Simulation summary

compound & space group & functional & ratio of the two largest principal plasma energies (smaller/larger) & total solar absorptance of a smooth, flat surface [%] & light transmittance τv of a layer of thickness 10 nm under daylight illumination [%] & plasmonic FOM (−Re ε/Im ε) at 633 nm & R at 633 nm [%] & 633 nm reflectivity contrast between light polarizations [points] \\
\hline
HfZr2C2 & C2/c & r²SCAN & 0.95 & 52 & 33 & 0.00 & 47 & 15 \\